Calculations on interstitial Ru in diamond cubic Si (Fd-3m) (charge 0, spin 1, about Td symmetry, nucleus: Si with 4 Si at 2.33 to 2.35 Å, 4.79 Å from the atom with the most spin, mean of 4 alike) with HSE06 (remark: the isotropic part lacks core polarization) yield a ²⁹Si isotropic hf coupling (A$_{xx}$ + A$_{yy}$ + A$_{zz}$)/3 of 4.84 MHz and a silicon-29 dipolar hyperfine coupling constant (A∥ − A$_{iso}$)/2 of 0.15 MHz.